GaGeTe, sheet by DFT-PBEsol => lattice constant a 4.050 Å, height between the outermost atoms 8.220 Å
Ti5Ga3 (P6_3/mcm), Zn dopant on a Ga site (Zn(Ga)), 8.33% Zn-doped by DFT-PBEsol => lattice constant a 7.541 Å, lattice constant c 5.219 Å, mean distance from the doped site to its 11 nearest neighbours 2.761 Å, change in volume per atom -0.160 %
CdZnSe2 (P-4m2), Cu dopant on a Cd site (Cu(Cd)), 25% Cu-doped by DFT-PBEsol => lattice constant a 4.061 Å, lattice constant c 5.814 Å, mean distance from the doped site to its 4 nearest neighbours 2.415 Å, change in volume per atom -4.287 %
Mg2CdZnO4 (Cm) by DFT-r2SCAN => lattice constant a 20.25 Å, lattice constant b 3.079 Å, lattice constant c 5.383 Å
rock-salt NbC, vanadium dopant on a Nb site, on 1 of 16 sublattice sites by DFT-PBEsol => lattice constant a 4.432 Å, mean distance from the doped site to its 6 nearest neighbours 2.174 Å, change in volume per atom -1.082 %
SnSi2CGe2 (P3m1), Ga dopant on a Sn site (Ga(Sn)) (4-fold site), 16.7% Ga-doped by DFT-PBE => lattice constant a 3.772 Å, lattice constant c 19.15 Å, mean distance from the doped site to its nearest neighbour 1.982 Å, change in volume per atom -2.120 %
ZrTiS2Se2 (P3m1) by r2SCAN+D3(BJ) => lattice constant a 3.613 Å, lattice constant c 11.86 Å
GeSi3 (R3m), P substituting for Ge, 1 in 7 by DFT-PBEsol => lattice constant a 3.856 Å, lattice constant c 18.97 Å, mean distance from the doped site to its 4 nearest neighbours 2.328 Å, change in volume per atom -1.363 %